DFT results

In4HgTe3 in C2/m by r2SCAN+rVV10 -> cell volume per atom 34.0 Å³/atom
Mn4OF6 in P4_2/nmc by r2SCAN+U -> cell volume per atom 12.0 Å³/atom
CdSiN2 in Pna2_1 by r2SCAN+D4 -> cell volume per atom 11.7 Å³/atom
Ti3Sr2O8 in Cmm2 by r2SCANh -> cell volume per atom 11.8 Å³/atom
GaHf4N2 in Cmcm by DFT-r2SCAN -> cell volume per atom 14.9 Å³/atom
CdGe2As2 in R-3m by r2SCAN+rVV10 -> cell volume per atom 20.7 Å³/atom
LaIn3N4 in Cm by DFT-r2SCAN -> cell volume per atom 17.1 Å³/atom
Sc3MgAu4 in R-3m by DFT-r2SCAN -> cell volume per atom 19.0 Å³/atom